First-principles data

NiMg$_{3}$Y (No. 63) / r²SCAN+rVV10 / shear modulus 26 GPa / modulus of elasticity in tension 67 GPa
Mg7NiIn8F40 (P-1) / r2SCAN meta-GGA / shear modulus 41 GPa / modulus of elasticity in tension 109 GPa
Cu8AlSi2 (P-3m1) / r2SCAN meta-GGA / shear modulus 51 GPa / modulus of elasticity in tension 137 GPa
Bi$_{5}$O$_{2}$S$_{5}$ (No. 12) / r2SCAN meta-GGA / shear modulus 17 GPa / modulus of elasticity in tension 46 GPa
LiNdO2 (P21/c) / r2SCAN meta-GGA / shear modulus 64 GPa / modulus of elasticity in tension 162 GPa
cubic BaF$_{2}$ / r²SCAN+rVV10 / shear modulus 26 GPa / modulus of elasticity in tension 68 GPa; vs measured: shear modulus 25.1 GPa (frankdicksonite, 298 K), Young's modulus 65.6 GPa (295 K, Hill average of single-crystal elastic constants)
Be2Si2SbP3 (C2) / r2SCAN meta-GGA / shear modulus 67 GPa / modulus of elasticity in tension 159 GPa
In$_{2}$Ti$_{2}$N (No. 166) / r²SCAN+rVV10 / shear modulus 58 GPa / modulus of elasticity in tension 150 GPa
Pt$_{2}$V$_{4}$CN (No. 164) / r2SCAN meta-GGA / shear modulus 123 GPa / modulus of elasticity in tension 318 GPa
AlBeTa$_{4}$ (No. 124) / r²SCAN+rVV10 / shear modulus 123 GPa / modulus of elasticity in tension 306 GPa
Mo$_{3}$In$_{17}$FeO$_{36}$ (No. 1) / r2SCAN meta-GGA / shear modulus 62 GPa / modulus of elasticity in tension 165 GPa
Fe6CoAl (P4/mmm) / r2SCAN meta-GGA / shear modulus 90 GPa / modulus of elasticity in tension 231 GPa